DFT results

We ran HSE06 on a (001)-oriented surface of ZrPdGe (Pnma, no. 62) (11.5 Å film) (remark: doubtful: it includes the strain energy of another functional's geometry) and found that its E_surf is 2.31 J/m^2. We ran MACE-MPA-0 (machine-learned potential) on Ga3BNP3 (Cm, no. 8) and found that its bulk modulus B0 is 79 GPa.